Calculated properties

Task: estimate the HSE result for Zr2SiC (P63/mmc, No. 194).
Answer: density of states within about 0.2 eV of the Fermi level 0.274 states/eV per atom, shear modulus (Hill average) 108.0 GPa, Young's modulus (Hill average) 265.1 GPa, elastic constant C11 290.3 GPa, elastic constant C12 80.39 GPa and elastic constant C13 106.4 GPa

Q: What does HSE give for Mo2W2Nb3 (R-3m, No. 166)?
A: The density of states within about 0.2 eV of the Fermi level is 0.449 states/eV per atom.